{"compound": "Bi1 Ir2 O6", "space_group": "P-31m", "method": "SevenNet-0 (machine-learned potential)", "remark": "not the ground state", "atomic volume [A^3/atom]": 12.9}
{"compound": "Br2 Cs2 I4 Th1", "space_group": "I4/mmm", "method": "DFT (r2SCAN)", "atomic volume [A^3/atom]": 47.0}